Simulation summary

When the reaction C6H6O3P* + H* → PhPO3H2 at a full inhibitor layer of phenylphosphonic acid (bound by PhPO3H2 + OH* → PC6H5O3* + H* + H2O; 3.3 per nm²) on amorphous HfO2 with 6.7×10¹⁴ OH/cm² (1.19 nm² surface unit cell) is calculated with transition-state theory on HSE06-D3(BJ)//r2SCAN+rVV10 (remark: r2SCAN+rVV10 missed its lab check on layers' densities and losses; no saddle was found; one patch of a glass that a learned potential made; the loss may only thin the layer; with estimated vibrations), the log10 of the net rate per site in s⁻¹, ignoring competing reactions (150 °C) is -34.4, the log10 of the net rate per site in s⁻¹, ignoring competing reactions (250 °C) is -24.3, the log10 of the net rate per site in s⁻¹, ignoring competing reactions (350 °C) is -17.5 and the log10 of the net rate per site in s⁻¹, ignoring competing reactions (450 °C) is -12.6.